First-principles data

compound, symmetry, system, method, remark, result
a free-standing (011) film of 8 cation layers cut from polar orthorhombic (Pca21) HfO2, -, "polar axis c, with 1 × (O²⁻ added on the positive face and O²⁻ taken off on the negative face) per 37 Å² cell", r2SCAN on r2SCAN+rVV10 geometries, "not checked against measurements; includes the effect of the field from its faces' net charge; it may have no barrier to the lower form; rough, as the bare film leaves this phase; only metastable", "surface charge-pair formation energy E_f with respect to the clean film (per pair, negative when favoured) 1.890 eV"
amorphous 5:1:6 indium-gallium-zinc oxide, -, "O atom (bonded to 2 In and 2 Zn at 2.02 to 2.19 Å), defect-free, quenched sample 1", LAK on r2SCAN geometries, such values missed their lab check; a learned potential made the glass, electric quadrupole coupling constant C_Q of the O-17 nucleus 2.34 MHz
M-phase (P21/c) ZrO₂ (001) film with 2 layers of metal ions and vacuum on both sides, -, bare, r2SCAN+rVV10, not checked against measurements; it may have no barrier to the lower form; only metastable, mean QTAIM charge of the cations in cation plane 1 from the surface (top and bottom averaged) 2.58 e
one Ni atom on free-standing graphene with a six-atom hole (one ring) whose 6 rim atoms each carry one F, -, -, r2SCAN+rVV10, not checked against measurements; a trap on the path costs more to leave, energy barrier for passing through the monolayer from the landing site 0.96 eV
W solute at the (101̄2)[12̄10] symmetrical tilt grain boundary in hcp Ru, -, one solute atom per 0.69 nm², r²SCAN, this method missed its lab check, "solute binding energy at the most stable site relative to a substitutional site in bulk Ru, negative if bound -0.20 eV"
the gas-phase dissociative ionization e⁻ + GeCl4(NMe3) → GeCl4⁺ + NMe3 + 2 e⁻, -, -, ωB97M-V//ωB97X-D3(BJ), not checked against measurements, 0 K thermochemical limit for the reaction 11.58 eV
"Ti(NMe2)4 adsorbed on Si(100)-(2×1), with one H on each dimer atom", -, "coverage 0.85 per nm², intact", r2SCAN+rVV10, -, shortest nonbonded Ti···H distance between adsorbate Ti and surface H 3.21 Å; largest-magnitude change in Ti-N bond length on adsorption (signed) 0.015 Å
gaseous BH(NHMe)2, -, name: bis(methylamino)borane, ωB97M-V//ωB97X-D3(BJ), not checked against measurements, ionization energy (adiabatic) 8.27 eV
InGaZnO₄ in the amorphous state, -, "O atom (bonded to 1 Ga and 2 Zn; 3.93 Å from the defect) at interstitial H (charge -1; as H on metal; nearest metals Zn at 1.7 Å, Zn at 1.7 Å, Ga at 2.8 Å, Zn at 3.4 Å and Ga at 3.5 Å)", r²SCAN, such values missed their lab check; a learned potential made the glass; usually not the lowest form at this charge; includes a lasting rearrangement of the glass, electric quadrupole coupling constant C_Q of the O-17 nucleus 4.47 MHz; EFG tensor asymmetry 0.44
aluminum (Al), "Fm3̄m, #225", "unsupported Ø 0.55 nm nanowire with [100] axial orientation, made, 6 atoms per repeat", r²SCAN, -, bond deficit of the ideal cut normalised to the bulk bond count (r_cut = 3.38 Å) 50 %; fraction of atoms with CN < CN_bulk in the ideal bulk-truncated structure 100 %
a single N adatom on monolayer MoS2, -, -, r2SCAN+rVV10, "not checked against measurements; the adatom is metastable, as it's lower once it enters or rearranges the surface", "adatom adsorption energy, E_ads = E(slab+atom) − E(slab) − E(atom) -1.121 eV"
removal of one neutral fluorine atom from gaseous SF₄Cl⁻ to leave SF₃Cl⁻, -, -, ωB97M-V//ωB97X-D3(BJ), not checked against measurements, D(0 K) 3.97 eV
"otherwise bare NiSi(010) slab (Pnma, with b the smallest lattice parameter) carrying 14.2 F adatoms per nm²", -, "removal of one surface atom as Ni(g), 1.13 nm² cell", RPBE//r2SCAN+rVV10, "not checked against measurements; a rebuilt layer, which a real surface needn't reach; an upper bound; the starting surface has a lower form", "ΔE_removal at the most favorable site found, with any ligands drawn from the surface 4.02 eV"
a-SiO₂ surface at a coverage of 4.1 OH/nm², -, "band of the bend of OH bonded to Si (mixed with the rock of CH3 bonded to N; 2 modes per cell) at the reacting site after the step O-H* + O-Hf(C5H5)(NMe2)2* → (O)2Hf(C5H5)(NMe2)* + HNMe2 (earlier: HfCp(NMe2)3 binds at O-H and loses NMe2 as HNMe2), 1.5 nm² cell", r2SCAN+rVV10, "such values missed their lab check in r2SCAN+rVV10; one small patch, and a learned potential made the glass; the product may have lower forms", intensity-weighted band centre (harmonic) 1143 cm⁻¹; vibrational wavenumber in the harmonic approximation with hydrogen exchanged for deuterium 845 cm⁻¹
gas-phase dissociative electron attachment e⁻ + Zr(OtBu)3 → Zr(OtBu)2⁻ + OtBu, -, -, PBE0-D3(BJ)//ωB97X-D3(BJ), not checked against measurements, 0 K thermochemical limit for the reaction 4.59 eV
L11 PtCu, "R3̄m, #166", r2SCAN structure, r2SCAN + Boltzmann transport with a constant mean free path, not checked against measurements, "orbital magnetoresistance with the field perpendicular to the current (three-axis average, field × mean free path = 100 T nm) 0.63 %; orbital magnetoresistance with the field perpendicular to the current (three-axis average, field × mean free path = 1000 T nm) 20 %; longitudinal orbital magnetoresistance Δρ/ρ at Bℓ = 100 T nm, averaged over three axes 0.093 %; longitudinal orbital magnetoresistance Δρ/ρ at Bℓ = 1000 T nm, averaged over three axes 3.3 %"
reaction EtCpH* → (EtCp)* + H* on Si-terminated IrSi(011) (axes b < a < c), -, EtCpH: 1-ethylcyclopentadiene, harmonic transition-state theory on RPBE//rev-vdW-DF2, -, "log10 k_f(200 °C) in s⁻¹ 6.5; log10 k_f(300 °C) in s⁻¹ 7.6; log10 k_f(400 °C) in s⁻¹ 8.5; log₁₀(k_−1/s⁻¹), reverse step, per site with θ = 1 for each reacting adsorbate, T = 300 °C 7.8; log₁₀ of the surface reaction probability per collision from the gas phase at 300 °C -7.6"
the reaction Al(CH3CH(CH2)CH3)2(N(CH3)2)* → Al(CH3CH(CH2)CH3)2* + N(CH3)2* on Al-terminated Al3Ti(110), -, -, rev-vdW-DF2, this method puts whole depositions too far uphill, ΔE_rxn (species adsorbed separately) -0.04 eV
rhodium (Rh), "Fm3̄m, #225", "freestanding (111) thin film (t = 1.1 nm), 5 atomic layers, with 8 F atoms/nm² adsorbed in an ordered layer on the top face, 300 K, current along [1-21]", PBEsol on rescaled r2SCAN geometries, not checked against measurements; for the clean film: functionals differ widely on its moments, fraction of the adsorbate-free film's ballistic conductance along the same lattice direction 0.807
amorphous ternary oxide containing indium and gallium in a mole ratio of 1 to 1, -, "O atom (bonded to 1 In and 2 Ga at 1.82 to 2.44 Å), defect-free, quenched sample 4", HSE06 on r2SCAN geometries, such values missed their lab check; a learned potential made the glass, electric quadrupole coupling constant C_Q of the O-17 nucleus 5.29 MHz
C11b WSi2(110) / 4 atomic planes of hcp Ru(0001) / C11b WSi2(110) junction, -, "listed from the bottom up, matched at 1:3:1 surface cells, strained by up to 2.5%, close-packed rows parallel", PBEsol+SOC + Landauer transport, "the same calculation in r2SCAN missed its lab check on sharp joins of pure metals; an idealized interface; sensitive to the cell, as the crystal has few channels; a lower structure may exist", specific resistance 13.6 fΩ m²; mean electron reflection probability 64.6 %; areal Landauer conductance 0.04751 ×10¹⁵ S/m²
O₂ molecule at an interstitial site in amorphous InGaZnO with an In:Ga:Zn ratio of 2:3:1, -, "at a site beside a void where it rests at charge 0 as a triplet O2 molecule, with O bonded to In at 2.53 Å, and O bonded to no metal, Fermi level at the conduction band minimum, against O2 gas", HISS, "a learned potential made the glass; not checked against measurements, and a related check on crystals missed; without dispersion; one site in one model", energy of formation for charge state 0 0.91 eV; energy of formation for charge state -1 -0.54 eV; energy of formation for charge state -2 -1.43 eV
the reaction BHOC(CH3)(CHC(CH3)(O))* → BOC(CH3)(CHC(CH3)(O))* + H* on Cu(111), -, -, RPBE//rev-vdW-DF2, -, activation energy from the adsorbed reactant 0.18 eV
the gas-phase reaction GeH2(NMe2)2 → GeH(NMe2)2 + H, -, -, r2SCAN-D4//PBE0-D3(BJ), -, bond dissociation enthalpy (BDE) at 298 K 315.0 kJ/mol
single Mo-for-Ni substitution 0.2 Å under the mixed Al–Ni termination of NiAl(110), -, -, rev-vdW-DF2, this method missed its lab check on pure metals, "formation energy of substitutional Mo on the Ni site, referenced to solid Mo and ferromagnetic solid Ni 1.85 eV; segregation energy relative to the equivalent site 4.2 Å below the surface (negative if this site is favored) 0.10 eV"
amorphous ternary oxide containing gallium and zinc in a mole ratio of 1 to 1, -, "Ga atom (bonded to 4 O; 3.16 Å from the defect) at an O vacancy (charge +2; the missing O was bonded to 2 Ga and 1 Zn; nearest metals Ga at 1.9 Å, Ga at 2.0 Å, Zn at 2.2 Å, Zn at 3.1 Å and Ga at 3.2 Å)", r²SCAN, such values missed their lab check; a learned potential made the glass, ⁷¹Ga NMR quadrupolar coupling parameter C_Q -14.0 MHz; EFG tensor asymmetry 0.67
"cleavage of the Si–O bond in Si(CH₃)₃-OSiH₃, a molecular model of low-k organosilicate glass, by aqueous H₂SO₄", -, "3 further explicit waters, etchant at 1 mol/L, its parts already together, direct path with no adduct", ωB97M-V/SMD//B3LYP-D4, this method missed its lab check, "relative electronic energy of the pre-reactive complex (separated reactants set to zero) -41.6 kJ/mol; electronic energy of the transition state relative to the separated reactants (Si-O forms, Si-O breaks and 2 H transfers) 32.1 kJ/mol; relative electronic energy of the product complex (separated reactants set to zero) -34.0 kJ/mol"
the gas-phase dissociative ionization e⁻ + guan → (CH3)2CHNCNCH(CH3)2⁺ + NMe2 + 2 e⁻, -, "parent molecule: the neutral radical of the N,N'-diisopropyl-2-dimethylamidoguanidinato ligand", PBE0-D3(BJ)//ωB97X-D3(BJ), not checked against measurements, 0 K thermochemical limit for the reaction 8.95 eV
decomposition of surface-bound CH₃CHC to CH₂CHC* and H* on Ru/Si-terminated CsCl-type RuSi (110), -, -, optB88-vdW//rev-vdW-DF2, the same calculation in rev-vdW-DF2 missed its lab check, activation energy from the adsorbed reactant 1.46 eV
amorphous 1:1:2 indium-gallium-zinc oxide, -, "O atom (bonded to 2 In and 1 Zn; 3.27 Å from the defect) at an O vacancy (charge 0; the missing O was bonded to 1 In, 1 Ga and 2 Zn; nearest metals Zn at 1.6 Å, Zn at 1.7 Å, In at 2.1 Å, Ga at 2.9 Å and Ga at 3.7 Å)", r²SCAN, not checked against measurements; a learned potential made the glass; includes a lasting rearrangement of the glass; with the core hole its sign may differ, initial-state ΔBE(O 1s) vs. the O mean in the defect-free film -0.22 eV; defect-induced initial-state shift in the O 1s binding energy of the same atom 0.18 eV
"OH- and NH-terminated β-Si₃N₄(0001) (6.0 OH/nm², 6.0 NH/nm²)", -, "(cyclopentadienyl)trimethoxohafnium adsorbed, 1.50 nm² cell, gas at 10 Pa", transition-state theory on HSE06-D3(BJ)//r2SCAN+rVV10, not checked against measurements; the slab has a lower form, "log10(equilibrium coverage) of the molecularly adsorbed species at 250 °C, as a fraction of sites and with reactions neglected -6.7"
Br-precovered Mo(110) (5.3 Br per nm²) with adsorbed CH₃O, -, 1.12 nm² cell, RPBE//rev-vdW-DF2, "the same calculation in rev-vdW-DF2 missed its lab check on clean surfaces; the layer rearranges into a higher form than its reference, and a lower one may exist", "ΔE_f (vs. CH₄(g), H₂O(g), H₂(g)) 0.83 eV; change in adsorption energy relative to the clean surface (positive = weaker binding) 0.52 eV"